Calculated properties

crystal; space group; functional; remark; net spin moment [μB/atom]
Ni12Hf2P7; P-6; r2SCAN meta-GGA; -; 0.00
FeNi13O14; P-1; r2SCAN+U; -; 0.00
BeHgF4; Cmcm; r2SCAN meta-GGA; -; 0.00
Ti4Cd3ZnB7; P-3m1; r2SCAN meta-GGA; -; 0.00
LuLaSe3; P21/m; r2SCAN+rVV10; -; 0.00
ZnCuTi2Ge2; Pmn21; r2SCAN meta-GGA; -; 0.00
Co8WO32S7; Cmm2; r2SCAN+U; -; 0.00
GaAuCd6Mg24S32; P-43m; r2SCANh; -; 0.00
Rh2SiSb; P21/m; DFT (PBEsol); -; 0.00
WCdY2O7; Cmcm; r2SCAN meta-GGA; -; 0.00
Ti35N36; P-31m; r2SCAN meta-GGA; -; 0.00
zircon-type yttrium chromate(V); -; HSE06 hybrid DFT; -; 0.00
AcAsS; Pnma; r2SCAN meta-GGA; -; 0.00
Li5Mn11O24; C2/m; r2SCAN+U; the magnetic order is undecided; 0.65
Hf11PdN16; P2; r2SCANh; -; 0.00
Tl2Ag2TiTe4; P42/mcm; r2SCAN meta-GGA; -; 0.00
InBe7Zn7CuS16; R3m; r2SCAN meta-GGA; -; 0.00
Be2GaGeSiN5; C2; r2SCAN meta-GGA; -; 0.00
AlLiAs; P-3m1; r2SCAN meta-GGA; -; 0.00
CsZr2As3O12; R-3c; r2SCAN+rVV10; -; 0.00
Na2Th3Ge3; P63/mcm; r2SCAN+rVV10; -; 0.00
Zr3TeO8; P21; r2SCAN meta-GGA; -; 0.00
BiHf; P4/nmm; r2SCAN meta-GGA; -; 0.00
InAuPd2; P4/mmm; r2SCAN meta-GGA; -; 0.00
Y4O3N2; Cmcm; r2SCAN meta-GGA; -; 0.00
L12 AlCu3; Pm-3m; r2SCAN meta-GGA; -; 0.00
lead-tin yellow type I (Pb2SnO4); P42/mbc; HSE06 hybrid DFT; -; 0.00
Rh2Na4As4F; P4/mnc; r2SCAN+rVV10; -; 0.00
Ga16Ir15; Fm-3m; r2SCAN meta-GGA; -; 0.00
SrSc6Hf7N14; R-3; r2SCAN meta-GGA; -; 0.00
Ga3IrCa2; P63/mmc; r2SCAN meta-GGA; -; 0.00
Y23Ir20; R-3m; r2SCAN meta-GGA; -; 0.00